Relaxed structures from a DFT study of Al on Ge's site at the 90° Shockley partial in Ge (Fd-3m)

They can include metastable forms and reference structures, such as a clean host or a free molecule. Learned potentials proposed many of the starting structures, and made any amorphous part.

The defect in the dipole's cell (AlGe575), relaxed in r2SCAN:
576
Lattice="19.6666 -19.7399 -0.006 21.9507 19.7399 -0.0039 0 0 16.0607" pbc="T T T"
Ge 17.182 -13.556 0.049
Ge 24.102 -13.558 0.039
Ge 19.494 -12.736 0.037
Ge 26.37 -12.69 0.027
Ge 12.452 -10.283 0.037
Ge 14.79 -9.449 -0.001
Ge 22.747 10.283 -0.006
Ge 29.753 10.289 0.035
Ge 15.834 12.701 0.031
Ge 22.712 12.747 0.04
Ge 18.102 13.57 0.042
Ge 25.024 13.568 0.05
Ge 21.935 -16.854 0.102
Ge 17.294 -16.019 0.091
Ge 7.799 -6.947 0.057
Ge 10.13 -6.041 0.051
Ge 10.119 -3.519 0.073
Ge 33.165 -3.015 0.108
Ge 5.275 -2.869 0.117
Ge 36.94 2.881 0.106
Ge 9.039 3.028 0.117
Ge 32.08 3.524 0.08
Ge 4.539 3.728 0.102
Ge 32.071 6.047 0.053
Ge 34.403 6.952 0.053
Ge 17.998 16.025 0.1
Ge 24.918 16.031 0.096
Ge 20.27 16.866 0.105
Ge 39.621 -0.411 0.197
Ge 2.583 0.423 0.205
Ge 4.937 -0.409 0.271
Ge 37.266 0.419 0.267
Ge 9.485 0.65 0.55
Ge 32.706 -0.64 0.551
Ge 30.329 -0.676 1.499
Ge 11.861 0.665 1.491
Ge 29.899 -3.054 1.84
Ge 16.447 -0.414 1.761
Ge 23.406 -0.398 1.819
Ge 18.807 0.413 1.822
Ge 25.766 0.43 1.764
Ge 29.774 -10.225 1.933
Ge 32.086 -7.091 1.928
Ge 25.226 -6.988 1.936
Ge 20.662 -6.16 1.938
Ge 27.526 -6.185 1.91
Ge 20.776 -3.696 1.896
Ge 27.584 -3.747 1.871
Ge 13.728 -3.63 1.898
Ge 16.131 -2.864 1.89
Ge 23.108 -2.853 1.884
Ge 19.101 2.867 1.886
Ge 26.088 2.884 1.875
Ge 12.306 3.047 1.862
Ge 28.483 3.632 1.911
Ge 21.434 3.707 1.897
Ge 14.619 3.752 1.875
Ge 28.535 6.111 1.94
Ge 14.679 6.192 1.918
Ge 21.548 6.171 1.941
Ge 16.98 6.997 1.939
Ge 10.12 7.101 1.935
Ge 12.433 10.235 1.939
Ge 22.953 -12.732 2.04
Ge 15.969 -10.269 2.011
Ge 22.914 -10.275 1.992
Ge 18.298 -9.452 1.994
Ge 11.285 -9.423 2.045
Ge 25.205 -9.434 1.978
Ge 18.333 -6.986 1.95
Ge 11.302 -6.914 2.046
Ge 34.357 -6.244 2.038
Ge 13.66 -6.115 1.958
Ge 7.848 6.256 2.047
Ge 23.878 6.994 1.951
Ge 17.001 9.444 1.983
Ge 30.918 9.421 2.043
Ge 23.911 9.462 1.996
Ge 19.292 10.285 1.995
Ge 26.24 10.28 2.01
Ge 19.252 12.743 2.043
Ge 18.478 -16.846 2.111
Ge 20.77 -16.019 2.101
Ge 13.669 -13.583 2.07
Ge 20.659 -13.56 2.052
Ge 15.992 -12.743 2.05
Ge 6.588 -6.146 2.071
Ge 34.293 -3.811 2.104
Ge 6.506 -3.671 2.11
Ge 36.516 -2.882 2.112
Ge 8.825 -2.769 2.12
Ge 33.397 2.798 2.131
Ge 5.686 2.896 2.121
Ge 35.712 3.68 2.093
Ge 7.909 3.824 2.112
Ge 30.899 6.91 2.051
Ge 26.212 12.754 2.051
Ge 21.546 13.571 2.054
Ge 21.435 16.03 2.104
Ge 23.728 16.858 2.112
Ge 1.467 -0.416 2.207
Ge 40.736 0.428 2.198
Ge 36.149 -0.429 2.298
Ge 6.048 0.443 2.302
Ge 8.428 -0.326 2.487
Ge 33.77 0.347 2.48
Ge 12.927 -0.313 3.573
Ge 29.261 0.335 3.555
Ge 26.894 -0.432 3.736
Ge 15.325 0.424 3.744
Ge 19.931 -0.416 3.836
Ge 22.283 0.43 3.834
Ge 28.628 -9.442 3.943
Ge 28.629 -7.023 3.923
Ge 30.945 -6.32 3.923
Ge 24.11 -6.149 3.938
Ge 30.945 -3.919 3.884
Ge 17.283 -3.696 3.904
Ge 24.216 -3.691 3.895
Ge 19.642 -2.871 3.899
Ge 26.527 -2.867 3.87
Ge 12.557 -2.763 3.897
Al 29.671 2.772 3.899
Ge 15.67 2.87 3.874
Ge 22.575 2.886 3.9
Ge 17.988 3.695 3.897
Ge 24.938 3.701 3.901
Ge 11.257 3.931 3.895
Ge 18.094 6.156 3.942
Ge 11.261 6.333 3.931
Ge 13.578 7.033 3.929
Ge 13.579 9.453 3.949
Ge 26.37 -12.689 4.043
Ge 19.459 -10.273 4.008
Ge 26.337 -10.254 3.991
Ge 14.794 -9.443 4.013
Ge 21.77 -9.447 3.994
Ge 14.825 -6.96 3.97
Ge 21.802 -6.986 3.951
Ge 17.177 -6.162 3.953
Ge 25.039 6.17 3.952
Ge 20.405 6.993 3.952
Ge 27.395 6.965 3.966
Ge 20.436 9.456 3.997
Ge 27.415 9.45 4.012
Ge 15.869 10.265 3.995
Ge 22.748 10.282 4.008
Ge 29.753 10.287 4.048
Ge 15.834 12.701 4.046
Ge 21.935 -16.854 4.117
Ge 17.287 -16.02 4.11
Ge 17.181 -13.557 4.065
Ge 24.102 -13.557 4.054
Ge 19.493 -12.737 4.053
Ge 12.459 -10.277 4.05
Ge 7.799 -6.948 4.072
Ge 10.13 -6.042 4.066
Ge 10.118 -3.52 4.088
Ge 33.162 -3.008 4.121
Ge 5.275 -2.869 4.132
Ge 36.931 2.883 4.126
Ge 9.038 3.028 4.132
Ge 32.096 3.517 4.094
Ge 4.539 3.728 4.117
Ge 32.094 6.032 4.064
Ge 34.407 6.964 4.066
Ge 22.712 12.747 4.055
Ge 18.102 13.57 4.057
Ge 25.024 13.568 4.064
Ge 17.998 16.026 4.114
Ge 24.918 16.031 4.111
Ge 20.27 16.867 4.12
Ge 39.62 -0.41 4.213
Ge 2.583 0.423 4.22
Ge 4.937 -0.409 4.286
Ge 37.265 0.421 4.28
Ge 32.702 -0.63 4.555
Ge 9.485 0.65 4.565
Ge 30.315 -0.667 5.476
Ge 11.861 0.666 5.506
Ge 16.447 -0.414 5.776
Ge 23.41 -0.398 5.834
Ge 18.807 0.413 5.837
Ge 25.769 0.432 5.763
Ge 29.774 -10.225 5.948
Ge 32.086 -7.09 5.942
Ge 27.527 -6.183 5.927
Ge 20.777 -3.695 5.912
Ge 27.587 -3.744 5.885
Ge 13.729 -3.63 5.913
Ge 29.901 -3.043 5.875
Ge 16.131 -2.864 5.905
Ge 23.108 -2.852 5.898
Ge 19.101 2.867 5.901
Ge 26.089 2.886 5.915
Ge 12.306 3.047 5.877
Ge 28.484 3.644 5.894
Ge 21.434 3.707 5.909
Ge 14.619 3.752 5.889
Ge 14.679 6.192 5.932
Ge 15.97 -10.268 6.026
Ge 22.914 -10.274 6.007
Ge 18.298 -9.452 6.01
Ge 25.206 -9.433 5.994
Ge 18.334 -6.985 5.966
Ge 25.227 -6.987 5.952
Ge 20.663 -6.16 5.954
Ge 13.66 -6.115 5.973
Ge 28.536 6.116 5.987
Ge 21.548 6.171 5.955
Ge 30.901 6.912 6.049
Ge 16.98 6.997 5.954
Ge 23.878 6.995 5.963
Ge 10.12 7.101 5.95
Ge 17.001 9.444 5.998
Ge 23.911 9.462 6.011
Ge 12.433 10.236 5.953
Ge 19.292 10.285 6.009
Ge 26.24 10.28 6.023
Ge 18.478 -16.846 6.126
Ge 20.77 -16.019 6.116
Ge 13.67 -13.581 6.082
Ge 20.659 -13.56 6.067
Ge 15.993 -12.742 6.067
Ge 22.953 -12.732 6.056
Ge 11.286 -9.423 6.058
Ge 11.302 -6.914 6.061
Ge 34.356 -6.242 6.052
Ge 6.588 -6.146 6.085
Ge 34.292 -3.809 6.115
Ge 6.506 -3.671 6.125
Ge 36.516 -2.882 6.126
Ge 8.825 -2.769 6.135
Ge 33.4 2.798 6.122
Ge 5.686 2.896 6.136
Ge 35.713 3.683 6.129
Ge 7.909 3.824 6.127
Ge 7.848 6.256 6.062
Ge 30.919 9.422 6.056
Ge 19.252 12.744 6.058
Ge 26.213 12.754 6.066
Ge 21.546 13.571 6.068
Ge 21.435 16.031 6.119
Ge 23.728 16.859 6.127
Ge 1.467 -0.416 6.222
Ge 40.736 0.429 6.213
Ge 36.149 -0.429 6.311
Ge 6.048 0.443 6.317
Ge 8.428 -0.326 6.502
Ge 33.77 0.348 6.486
Ge 12.927 -0.313 7.588
Ge 29.28 0.333 7.57
Ge 26.883 -0.408 7.749
Ge 15.325 0.423 7.759
Ge 22.281 0.428 7.847
Ge 28.63 -7.024 7.939
Ge 30.947 -6.326 7.94
Ge 30.949 -3.925 7.905
Ge 17.281 -3.697 7.919
Ge 24.221 -3.682 7.909
Ge 19.64 -2.872 7.915
Ge 26.538 -2.856 7.883
Ge 12.557 -2.762 7.912
Ge 19.929 -0.417 7.851
Ge 29.627 2.792 7.904
Ge 15.67 2.869 7.888
Ge 22.561 2.885 7.919
Ge 17.987 3.695 7.911
Ge 24.917 3.704 7.914
Ge 11.257 3.931 7.909
Ge 11.261 6.333 7.946
Ge 13.577 7.034 7.944
Ge 19.461 -10.272 8.023
Ge 26.338 -10.254 8.006
Ge 14.791 -9.448 8.029
Ge 21.772 -9.445 8.01
Ge 28.628 -9.443 7.958
Ge 14.823 -6.964 7.986
Ge 21.804 -6.982 7.966
Ge 17.176 -6.164 7.968
Ge 24.114 -6.143 7.954
Ge 18.094 6.156 7.957
Ge 25.032 6.174 7.969
Ge 20.404 6.994 7.966
Ge 27.383 6.986 7.984
Ge 13.579 9.453 7.963
Ge 20.436 9.457 8.012
Ge 27.411 9.465 8.033
Ge 15.869 10.266 8.009
Ge 22.747 10.283 8.023
Ge 21.935 -16.854 8.133
Ge 17.294 -16.018 8.129
Ge 17.183 -13.555 8.08
Ge 24.103 -13.557 8.07
Ge 19.495 -12.735 8.069
Ge 26.37 -12.689 8.058
Ge 12.452 -10.283 8.065
Ge 7.799 -6.947 8.087
Ge 10.13 -6.041 8.081
Ge 10.119 -3.519 8.103
Ge 33.165 -3.013 8.136
Ge 5.275 -2.869 8.147
Ge 36.941 2.883 8.144
Ge 9.039 3.028 8.146
Ge 32.082 3.525 8.089
Ge 4.539 3.728 8.133
Ge 32.073 6.048 8.073
Ge 34.405 6.953 8.08
Ge 29.754 10.289 8.061
Ge 15.834 12.702 8.06
Ge 22.712 12.747 8.07
Ge 18.102 13.57 8.072
Ge 25.024 13.568 8.079
Ge 17.998 16.026 8.128
Ge 24.918 16.031 8.126
Ge 20.27 16.866 8.135
Ge 39.62 -0.411 8.228
Ge 2.583 0.423 8.235
Ge 4.937 -0.408 8.301
Ge 37.266 0.42 8.293
Ge 32.718 -0.633 8.566
Ge 9.484 0.65 8.58
Ge 30.338 -0.65 9.505
Ge 11.86 0.665 9.521
Ge 16.446 -0.415 9.791
Ge 23.402 -0.4 9.85
Ge 25.762 0.426 9.784
Ge 27.529 -6.181 9.942
Ge 20.776 -3.697 9.927
Ge 27.588 -3.74 9.9
Ge 13.728 -3.63 9.928
Ge 29.901 -3.033 9.883
Ge 16.13 -2.864 9.92
Ge 23.108 -2.854 9.913
Ge 18.806 0.413 9.852
Ge 19.096 2.867 9.918
Ge 26.075 2.878 9.916
Ge 12.306 3.046 9.892
Ge 28.482 3.638 9.928
Ge 21.426 3.708 9.928
Ge 14.619 3.752 9.904
Ge 14.679 6.191 9.946
Ge 15.968 -10.271 10.041
Ge 22.916 -10.273 10.023
Ge 29.775 -10.225 9.964
Ge 18.297 -9.454 10.025
Ge 25.207 -9.431 10.009
Ge 32.087 -7.092 9.959
Ge 18.332 -6.987 9.981
Ge 25.228 -6.985 9.967
Ge 20.662 -6.16 9.969
Ge 13.66 -6.115 9.989
Ge 28.542 6.125 9.985
Ge 21.544 6.173 9.972
Ge 16.979 6.997 9.969
Ge 23.875 6.997 9.979
Ge 10.12 7.1 9.966
Ge 17 9.444 10.012
Ge 23.909 9.464 10.027
Ge 12.434 10.233 9.97
Ge 19.292 10.286 10.024
Ge 26.236 10.287 10.042
Ge 18.481 -16.845 10.144
Ge 20.773 -16.018 10.133
Ge 13.666 -13.585 10.098
Ge 20.66 -13.56 10.083
Ge 15.992 -12.745 10.081
Ge 22.954 -12.731 10.071
Ge 11.286 -9.423 10.074
Ge 11.301 -6.913 10.076
Ge 34.358 -6.243 10.068
Ge 6.587 -6.145 10.1
Ge 34.294 -3.811 10.132
Ge 6.506 -3.67 10.14
Ge 36.517 -2.882 10.142
Ge 33.375 2.781 10.139
Ge 35.698 3.678 10.132
Ge 7.91 3.824 10.142
Ge 7.849 6.256 10.077
Ge 30.903 6.919 10.07
Ge 30.917 9.429 10.072
Ge 19.252 12.744 10.073
Ge 26.211 12.759 10.083
Ge 21.546 13.572 10.083
Ge 21.435 16.031 10.134
Ge 23.728 16.86 10.142
Ge 8.825 -2.768 10.15
Ge 1.467 -0.415 10.237
Ge 40.736 0.429 10.229
Ge 5.688 2.896 10.151
Ge 36.154 -0.429 10.327
Ge 6.048 0.443 10.332
Ge 8.428 -0.326 10.517
Ge 33.772 0.338 10.508
Ge 12.926 -0.313 11.603
Ge 29.282 0.324 11.597
Ge 26.881 -0.41 11.768
Ge 15.324 0.423 11.774
Ge 30.947 -3.918 11.917
Ge 17.281 -3.698 11.934
Ge 24.221 -3.682 11.925
Ge 19.64 -2.873 11.93
Ge 26.539 -2.857 11.9
Ge 12.557 -2.763 11.927
Ge 19.927 -0.417 11.866
Ge 22.28 0.429 11.864
Ge 29.645 2.775 11.923
Ge 15.666 2.87 11.904
Ge 22.565 2.885 11.93
Ge 17.982 3.696 11.927
Ge 24.926 3.706 11.931
Ge 11.257 3.93 11.925
Ge 19.46 -10.272 12.038
Ge 26.338 -10.253 12.021
Ge 14.791 -9.449 12.044
Ge 21.771 -9.445 12.025
Ge 28.629 -9.442 11.973
Ge 14.822 -6.964 12.001
Ge 21.804 -6.982 11.982
Ge 28.63 -7.023 11.954
Ge 30.946 -6.321 11.953
Ge 17.175 -6.165 11.983
Ge 24.115 -6.143 11.969
Ge 18.092 6.156 11.972
Ge 25.031 6.175 11.983
Ge 11.262 6.332 11.961
Ge 13.579 7.031 11.959
Ge 20.402 6.995 11.982
Ge 27.385 6.974 11.998
Ge 13.581 9.449 11.977
Ge 20.434 9.458 12.028
Ge 27.413 9.46 12.043
Ge 15.87 10.265 12.024
Ge 22.746 10.284 12.039
Ge 21.939 -16.854 12.148
Ge 17.286 -16.02 12.14
Ge 17.181 -13.557 12.095
Ge 24.103 -13.557 12.085
Ge 19.494 -12.736 12.083
Ge 26.371 -12.689 12.073
Ge 12.452 -10.283 12.081
Ge 7.798 -6.946 12.102
Ge 10.13 -6.042 12.096
Ge 10.118 -3.519 12.118
Ge 32.087 3.526 12.114
Ge 4.542 3.728 12.148
Ge 32.072 6.05 12.093
Ge 34.405 6.952 12.097
Ge 29.753 10.29 12.079
Ge 15.835 12.701 12.076
Ge 22.711 12.748 12.085
Ge 18.103 13.57 12.087
Ge 25.022 13.573 12.094
Ge 17.998 16.025 12.145
Ge 24.917 16.034 12.141
Ge 33.166 -3.015 12.153
Ge 5.276 -2.869 12.162
Ge 39.62 -0.41 12.243
Ge 36.928 2.88 12.155
Ge 9.039 3.028 12.162
Ge 20.27 16.867 12.151
Ge 4.938 -0.408 12.316
Ge 2.583 0.423 12.251
Ge 37.264 0.419 12.312
Ge 32.718 -0.636 12.589
Ge 9.485 0.65 12.595
Ge 30.341 -0.652 13.535
Ge 11.861 0.665 13.537
Ge 16.445 -0.415 13.806
Ge 25.764 0.426 13.804
Ge 20.775 -3.697 13.942
Ge 27.588 -3.741 13.917
Ge 13.728 -3.63 13.943
Ge 29.902 -3.036 13.901
Ge 16.13 -2.864 13.935
Ge 23.108 -2.854 13.929
Ge 23.402 -0.4 13.866
Ge 18.805 0.413 13.867
Ge 19.096 2.867 13.93
Ge 26.076 2.877 13.934
Ge 12.306 3.047 13.908
Ge 28.482 3.637 13.934
Ge 21.427 3.708 13.939
Ge 14.618 3.752 13.921
Ge 22.915 -10.273 14.037
Ge 29.775 -10.226 13.978
Ge 18.297 -9.454 14.04
Ge 25.207 -9.432 14.024
Ge 32.089 -7.096 13.968
Ge 18.332 -6.987 13.996
Ge 25.228 -6.985 13.982
Ge 20.662 -6.161 13.984
Ge 27.529 -6.181 13.957
Ge 13.66 -6.115 14.004
Ge 28.542 6.124 14.003
Ge 14.679 6.192 13.963
Ge 21.544 6.173 13.985
Ge 16.979 6.997 13.985
Ge 23.875 6.997 13.996
Ge 10.12 7.1 13.98
Ge 17 9.444 14.028
Ge 23.909 9.465 14.041
Ge 12.435 10.231 13.981
Ge 19.291 10.286 14.041
Ge 20.773 -16.018 14.145
Ge 13.665 -13.586 14.115
Ge 20.66 -13.56 14.097
Ge 15.991 -12.745 14.097
Ge 22.954 -12.731 14.085
Ge 15.967 -10.271 14.056
Ge 11.286 -9.424 14.09
Ge 11.301 -6.914 14.091
Ge 34.358 -6.245 14.082
Ge 6.587 -6.145 14.116
Ge 34.294 -3.812 14.149
Ge 35.697 3.678 14.15
Ge 7.849 6.256 14.092
Ge 30.903 6.919 14.091
Ge 30.917 9.429 14.088
Ge 26.236 10.288 14.052
Ge 19.252 12.744 14.089
Ge 26.211 12.76 14.094
Ge 21.546 13.572 14.099
Ge 21.435 16.031 14.15
Ge 18.481 -16.846 14.154
Ge 6.506 -3.67 14.156
Ge 36.517 -2.883 14.158
Ge 8.825 -2.768 14.166
Ge 40.737 0.429 14.244
Ge 33.374 2.78 14.17
Ge 5.687 2.896 14.167
Ge 7.91 3.824 14.158
Ge 23.728 16.859 14.158
Ge 1.467 -0.416 14.252
Ge 36.151 -0.43 14.345
Ge 6.048 0.443 14.348
Ge 8.428 -0.326 14.532
Ge 33.768 0.335 14.532
Ge 12.927 -0.313 15.619
Ge 29.285 0.327 15.624
Ge 26.884 -0.409 15.789
Ge 15.325 0.423 15.79
Ge 30.952 -3.934 15.926
Ge 17.281 -3.697 15.949
Ge 24.22 -3.683 15.941
Ge 19.64 -2.873 15.945
Ge 26.538 -2.856 15.916
Ge 12.557 -2.762 15.943
Ge 19.927 -0.417 15.88
Ge 22.279 0.429 15.88
Ge 29.626 2.786 15.944
Ge 15.67 2.87 15.92
Ge 22.562 2.886 15.941
Ge 17.987 3.695 15.943
Ge 24.919 3.704 15.947
Ge 11.257 3.931 15.941
Ge 26.338 -10.255 16.036
Ge 21.772 -9.445 16.04
Ge 28.628 -9.444 15.987
Ge 14.822 -6.964 16.016
Ge 21.804 -6.982 15.997
Ge 28.63 -7.025 15.968
Ge 30.949 -6.332 15.963
Ge 17.175 -6.165 15.998
Ge 24.114 -6.144 15.984
Ge 18.094 6.156 15.988
Ge 25.033 6.174 15.997
Ge 11.261 6.333 15.977
Ge 13.577 7.034 15.975
Ge 20.404 6.994 15.998
Ge 27.383 6.986 16.012
Ge 13.579 9.453 15.994
Ge 20.436 9.457 16.043
Ge 15.869 10.266 16.04
Ge 19.461 -10.272 16.053
Ge 27.411 9.466 16.053
